Ti2GaN, (11-20)-oriented film, ~9 Å thick, indexed on the ordered crystal's axes by DFT (PBEsol) => density of states within about 0.2 eV of the Fermi level 0.613 states/eV per atom
(100) monoclinic NiTi surface (P21/m, No. 11), 8.4 Å thick by MGGAC => density of states within about 0.2 eV of the Fermi level 0.798 states/eV per atom
(100) tetragonal BaPt2Zn2 surface (I4/mmm, No. 139), 4.3 Å thick by HSE06 hybrid DFT => density of states within about 0.2 eV of the Fermi level 0.384 states/eV per atom
ordered In0.25Ga0.75, (100)-oriented film, t_film ≈ 8 Å, surface ∥ parent {110}_tet by DFT (PBEsol) => density of states within about 0.2 eV of the Fermi level 0.401 states/eV per atom
(010) monoclinic Zr4Zn2S surface (C2/m, No. 12), 9.4 Å thick by HSE06 hybrid DFT => density of states within about 0.2 eV of the Fermi level 0.680 states/eV per atom
orthorhombic Ti2TaRu3 (Cmmm, No. 65) by vdW-DF3-opt1 => density of states within about 0.2 eV of the Fermi level 0.679 states/eV per atom
Y2PdCuAl4 (Amm2), (010) surface, 6.4 Å film by r2SCAN meta-GGA => density of states within about 0.2 eV of the Fermi level 0.702 states/eV per atom
rhombohedral LuHCl (R-3m, No. 166), 2D form, 3 monolayers by r2SCAN+rVV10+SOC => density of states within about 0.2 eV of the Fermi level 0.133 states/eV per atom
(100) tetragonal PdGaAl surface (I4mm, No. 107), 6.7 Å thick by r2SCAN+D3(BJ)-ATM => density of states within about 0.2 eV of the Fermi level 0.392 states/eV per atom
(10-10) trigonal CaLa2Te3 surface (P-3m1, No. 164), 7.8 Å thick by DFT (PBEsol) => density of states within about 0.2 eV of the Fermi level 0.949 states/eV per atom
(010) monoclinic Zr2Ti3Ge4 surface (P21/c, No. 14), 10.3 Å thick by HSE06 hybrid DFT => density of states within about 0.2 eV of the Fermi level 0.494 states/eV per atom
(100) monoclinic CaIrB surface (C2/m, No. 12), 7.0 Å thick by DFT (PBEsol) => density of states within about 0.2 eV of the Fermi level 0.637 states/eV per atom
rhombohedral Hf6NO (R-3, No. 148) by HISS => density of states within about 0.2 eV of the Fermi level 0.271 states/eV per atom
(110) cubic TiNb3 surface (Fm-3m, No. 225), 18.4 Å thick by HSE06 hybrid DFT (remark: doubtful) => density of states within about 0.2 eV of the Fermi level 1.290 states/eV per atom
Au2Ag3Zn6, (001)-oriented film, film thickness ~10 Å, plane indexed on the ordered lattice, Cu replacing the outermost Au atoms by HISS (remark: doubtful) => density of states within about 0.2 eV of the Fermi level 0.258 states/eV per atom
tetragonal Sc5Ir4Pd (P4/mmm, No. 123) by BEEF-vdW (remark: doubtful) => density of states within about 0.2 eV of the Fermi level 0.288 states/eV per atom